Calculated properties

Formula	Symmetry	Method	Bulk modulus [GPa]
Ga$_2$Zn$_2$GdSr	P-3m1, #164	PBEsol	55